Computed values

When S on N's site in wurtzite AlN (P63mc) (charge 0, spin 1/2, about Cs symmetry, nucleus: N with 4 Al at 1.88 to 1.89 Å, 1.89 Å from the atom with the most spin) is calculated with hybrid DFT (HSE06), the principal component of A(¹⁴N) with the smallest absolute value is 23.7 MHz, the principal component of A(¹⁴N) with the second-largest magnitude is 23.9 MHz, the largest-magnitude principal component of the nitrogen-14 hyperfine interaction is 27.5 MHz and the core contribution to A_iso(¹⁴N) is -0.57 MHz.
We ran hybrid DFT (HSE06) on a complex of a Mn substitutional on Ga and a Mg substitutional on Ga in alpha-gallium nitride (charge +1, spin 1, about Cs symmetry, nucleus: N with 1 Mn at 1.76 Å, 2 Ga at 2.02 Å and 1 Mg at 2.14 Å, 1.76 Å from the atom with the most spin) and found that its principal component of A(¹⁴N) with the smallest absolute value is -0.46 MHz, its principal component of A(¹⁴N) with the second-largest magnitude is -0.85 MHz, its largest-magnitude principal component of the nitrogen-14 hyperfine interaction is -8.26 MHz and its core contribution to A_iso(¹⁴N) is 1.76 MHz.